## orthorhombic La₃Sn₂Zn₂ (Immm)
AM05 results
volume: 27.5 Å³/atom

## tetragonal Li₂SrTe₂ (I4/mmm)
LDA results
remark: doubtful
mean electron mass: 0.32 m_e

## rhombohedral AlBa₂Ga (R3m)
r²SCAN+D3(BJ) results
energy of formation: -0.37 eV/atom

## tetragonal AsB₂N (P4̄m2)
PBEsol results
remark: without LO-TO splitting
top optical phonon: 836 cm-1

## hexagonal lanthanum lutetium oxide (LaLuO₃) (P6̄m2)
r2SCAN results
volume: 20.0 Å³/atom

## orthorhombic GeSi₄Sn₃ (Cmm2), under biaxial strain of +4.5% in the (001) plane, other dimensions fixed
TPSS results
theoretical band gap: 0.00 eV

## La6Al3ZnCd2 (Cmmm)
r²SCAN+D4+SOC results
volume: 28.1 Å³/atom

## orthorhombic BiInO₄ (Cmcm)
DD-PBE0 results
theoretical smallest direct gap: 1.882 eV